DFT results

## Al4PAsSb2 [Amm2]
GGA-PBEsol results
bulk modulus: 64 GPa